At the scalar-relativistic CCSD(T) level, an isolated pair of neutral Al and Cr atoms (lowest electronic state found, relative to the separate atoms) (remark: not checked against measurements) shows a pair potential V(r) at r = 2.4 Å of -1.083 eV.

According to PBEsol, the 180° DW on (100) in o-ZrO2 (Pca21) (under -2% biaxial strain in the plane perpendicular to the polar axis, tetragonal pattern retained, polar layers displaced by ½ unit cell) (remark: not checked against measurements) has a ΔP across the domain wall with O confined to its cation tetrahedron of 122.0 μC/cm².

At the ωB97X-D3(BJ) level, gaseous SnCl3(NEt2)⁺ (doublet, cation of: trichloro(diethylamido)tin) (remark: the ion is at best metastable) shows a Sn Hirshfeld charge of 0.64 e, a partial charge per Cl atom (Hirshfeld) of -0.07 e, a Hirshfeld charge of the diethylamido group of 0.57 e, an integrated spin density on the Sn atom (Hirshfeld partitioning) of 0.03, an integrated spin density on each Cl atom (Hirshfeld partitioning) of 0.00 and a sum of Hirshfeld atomic spin populations over the diethylamido ligand of 0.97.

At the r2SCAN level, N-doped amorphous Ga-Zn-O (one N_O, Ga:Zn = 1:1) (on a host O site, original nearest neighbours Ga (1.84 Å), Ga (1.89 Å) and Zn (1.91 Å)) (remark: a learned potential made the glass; not checked against measurements, and a related check on crystals missed; the RPA puts such levels lower in energy; one site in one model) shows a charge-state transition level (+/-) under the CBM of 1.10 eV.

According to CCSD(T)//ωB97X-D3(BJ), the gas-phase dissociative ionization e⁻ + WO2Me → W(O)Me⁺ + O + 2 e⁻ (remark: not checked against measurements; some of this molecule's thresholds have a large triples correction) has a thermochemical threshold E_th(0 K) of 14.94 eV.

At the LDA level, rutile TiO2 with 4 interstitial H and 1 Ti vacancy in 8 formula units (lowest arrangement found, stress-free, space group P1, the ideal rutile cell's axes a ≤ b) (remark: not checked against measurements; undoped rutile TiO2 comes out much too soft; includes local shifts around the defects) shows a mean polar off-centring of titanium along the a axis of 0.015 Å, an average polar shift of Ti in the b direction of 0.051 Å, a polar displacement parallel to c averaged over titanium sites of 0.055 Å and a formal-charge ionic polarization of 10.6 μC/cm².

At the r²SCAN+rVV10 level, adsorbed HfI4 on bare Ir(111) (non-dissociative adsorption, θ = 0.98 nm⁻²) (remark: partly dissociated, with a bond stretched by over 18%; at best metastable, as a reacted form is lower in r2SCAN+rVV10) shows an adsorbate net charge from Bader analysis of 0.67 e and an adsorbate-induced work function change of -1.16 eV.

When ZrSi2 (Cmcm) is measured, the work function is 3.95 eV. At the RPBE//rev-vdW-DF2 level, the (130) surface of ZrSi2 in Cmcm (outer planes as cut: Si/Zr/Si/Si at depths of 0.0/0.1/0.3/1.7 Å, axes: 3.7 × 14.8 × 3.7 Å) (remark: not checked against measurements) shows a work function Φ of 3.49 eV.

At the ωB97M-V//ωB97X-D3(BJ) level, the gas-phase dissociative ionization e⁻ + BH3(py) → BH3⁺ + pyridine + 2 e⁻ (py: pyridine) (remark: not checked against measurements) shows a thermochemical threshold E_th(0 K) of 13.21 eV.

At the scalar-relativistic CCSD(T) level, a free pair of neutral manganese and iodine atoms (lowest-energy electronic solution found, head-on encounter, energy as E_CM) (remark: not checked against measurements; less sure, as one determinant describes the pair poorly) shows a r_min at 1 eV of 1.995 Å, a r_min at 3 eV of 1.883 Å and a r_min at 10 eV of 1.666 Å.

According to HSE06 ΔSCF on r²SCAN+rVV10 geometries, an F atom (bonded to Ga of the surface; accepting an H bond from O) of reacted F2 (split into F (on Ga and Zn) and F (on Ga)) on amorphous InGaZnO4 with 6.9 OH groups/nm² (at a coverage of 0.86/nm²) (remark: its lab check passed, but had no case like this; one small patch, and a learned potential made the glass; the surface is metastable, as it has a lower form; other products may be lower) has a F 1s core ionization energy (relative to the vacuum level of the surface with no adsorbate, calibrated using one experimental peak) of 688.81 eV.

According to r²SCAN-D4//ωB97X-D3(BJ), the gas-phase dissociation FeCp(CO) → Fe(CO) + Cp (remark: not checked against measurements; a ground state's spin is unsure) has a bond cleavage energy at 0 K of 4.03 eV.

At the RPBE//rev-vdW-DF2 level, NO adlayer on Al-terminated Al3Ta(110) (slab area 1.4 × 10⁻¹⁴ cm² per cell) (remark: not checked against measurements; at best metastable in rev-vdW-DF2) shows an average adsorption energy per adsorbate at a coverage of 2.9 nm⁻² (negative if bound) of -1.75 eV.

According to r²SCAN+rVV10, a ferroelectric Pca2_1 Hf0.5Zr0.5O2(001) film sandwiched between Ti-terminated TiN(111) electrodes under short-circuit conditions (8 cation planes thick, ordered alloy, rock-salt TiN strained to fit the film, abrupt single-domain model, polarization counted from cubic fluorite, with 1/6 O removed for each outermost cation at its top interface, polarized away from the top interface, at the interface that the polarization points toward) (remark: not checked against measurements; the film became distorted at an interface; the film reconstructed here) has a number of contacts per unit area between film Zr and electrode Ti atoms of 13.9 per nm², a shortest Zr(film)–Ti(electrode) distance of 2.89 Å and a mean separation of film Zr and electrode Ti atoms in contact across the interface of 3.37 Å.

According to ωB97M-V/SMD//B3LYP-D4 with no outer waters, the uncharged aqueous species [Cu(C2H3O2)(OH)(H2O)3] (square pyramidal, doublet, ligand bound by 1 carboxyl O; ligand, in any protonation state: acetate) has a net atomic charge of copper from intrinsic atomic orbitals of 1.41 e, an intrinsic atomic orbital charge on the acetate ligand of -0.74 e, an IAO group charge averaged over the water ligands of 0.03 e, an IAO charge on the hydroxide ligand of -0.78 e, a most positive H atomic charge (IAO) of 0.433 e and a net spin population (α − β) on Cu of 0.74.

At the transition-state theory on optB88-vdW//r²SCAN+rVV10 level, ZrCl4 adsorbed on a full inhibitor layer of butanethiol (bound by BuSH → C4H9* + S* + ½ H2; 2.7 per nm²), less one molecule per cell, on clean (110) facet of W (1.48 nm² of surface per supercell) (remark: not checked against measurements; with estimated vibrations) shows an Arrhenius activation energy E_a,des for desorption of the intact molecule, T = 250 °C of 2.23 eV, a log10(k_des/s⁻¹) for molecular desorption at 150 °C of -8.9, a log10(k_des/s⁻¹) for molecular desorption at 250 °C of -3.8 and a log10(k_des/s⁻¹) for molecular desorption at 350 °C of -0.4.

At the optB88-vdW//r²SCAN+rVV10 level, diethyl disulfide adsorbed on clean (111) facet of Cu (0.88 nm² of surface per supercell) (remark: not checked against measurements; crowded by its periodic images) shows an energy of molecular adsorption, with negative values meaning bound of -1.20 eV.

At the HSE06-D3//r²SCAN+rVV10 level, MoO2Cl2 adsorbate on a clean AlN(10-10) substrate (non-dissociative adsorption, θ = 1.08 nm⁻²) (remark: not checked against measurements; partly dissociated, with a bond stretched by over 18%; at best metastable, as a reacted form is lower in r2SCAN+rVV10) shows an E_ads (negative for stable adsorption) of -4.84 eV.

According to rev-vdW-DF2, Sb in place of one Rh atom 0.2 Å below the Al/Rh-terminated RhAl(110) surface (Sb relaxes off the site) (remark: this method missed its lab check on pure metals) has an energy change on replacing one rhodium atom with antimony drawn from gaseous SbH3 less 3/2 H2, the removed atom going to solid rhodium of -0.35 eV and a segregation energy E_seg with respect to the same type of site at a depth of 4.3 Å (negative if this site is favoured) of -3.89 eV.

According to ωB97M-V//ωB97X-D3(BJ), gaseous IrCl(PF3)2 (name: chlorobis(trifluorophosphine)iridium) has an RMS radius of the excess-electron orbital in the relaxed anion of 2.0 Å.

At the r²SCAN+rVV10 level, the reaction Si-O + HF → Si-F + H-O of one molecule with one Si-O bond in Si30B8O72 model of borosilicate glass with four B for every 15 Si (in the activated complex for reaction at Si in 4-fold O coordination, cleaving a typical 1.61 Å bond to O that links 2 Si at an angle of 148°) (remark: the glass is a bond-switching model) shows a partial-Hessian imaginary frequency (remaining host atoms fixed) of 256 1/cm, a separation between the Si under attack and the departing O of 1.80 Å, an internuclear distance r between the attacked silicon and the fluorine of the attacking molecule of 1.89 Å, a separation between the incoming molecule's F and the transferred H of 1.29 Å and a distance of the transferred hydrogen atom from the leaving oxygen atom of 1.09 Å.

At the B2GP-PLYP-D3(BJ)//ωB97X-D3(BJ) level, the gas-phase ion-pair formation e⁻ + ZnEt(OH) → Zn(OH)⁻ + C2H5⁺ + e⁻ (remark: not checked against measurements) shows a thermochemical threshold E_th(0 K) of 9.50 eV.

According to ωB97X-D3(BJ), gaseous MgH(NH2) (name: amidohydridomagnesium) has a Mg Hirshfeld charge of 0.60 e, a q_Hirshfeld(terminal H on central Mg) of -0.25 e and a Hirshfeld group charge q(NH2) of the amido ligand of -0.35 e.

According to LDA, wurtzite AlN with Lu on 41.7% of the cation sites (stress-free, one quasi-random Al28Lu20N48 cell, single domain) (remark: not checked against measurements) has a second-order elastic constant C11 of 265 GPa, a second-order elastic constant C12 of 141 GPa, a second-order elastic constant C13 of 135 GPa, a second-order elastic constant C33 of 187 GPa and a second-order elastic constant C44 of 84 GPa.